Simulation summary

According to DFT-HSE06, an O vacancy with added NH near the interface of SiO2 on the polar faces of 4H-SiC (0.7 Å into the amorphous SiO2 from interface 2, the C face, (000-1), of 4H-SiC against SiO2) (remark: one site in one model; its rebonding leaves an atom further out short of a bond; this method missed its lab check) has a C-13 Fermi contact hyperfine constant A_iso of the most spin-polarized atom, charge state -1 of 62.1 MHz.

At the rev-vdW-DF2//r²SCAN+rVV10 level, CF3COOH adsorbed at the bare (-111) face of monoclinic HfO2 (coverage 0.76 per nm², reacted: split into C2O2F3 (on Hf) and H (on O), 1 O-H bond opened) (remark: not checked against measurements; other products may be lower) shows a reaction energy for chemisorption from the gas, with reaction at the surface (negative = exothermic) of -2.70 eV.